Formula  Space group  Theory  Result
ZrI2  Pmn21  r2SCAN+rVV10  magnetization M 0.0 μ_B/atom
Cl1 O1 Rb3  R-3c, rhombohedral  r2SCAN  atomic volume 31 Å3/atom
Ba3 Mo4 O13  I4/mmm, tetragonal  r2SCAN  atomic volume 13 Å3/atom
Fe1 Na1 O1 Se1  Pna21, orthorhombic  r2SCAN  density 3.72 g/cm³; decomposition energy (negative if stable) -5 meV per atom; cohesive energy 4.08 eV/atom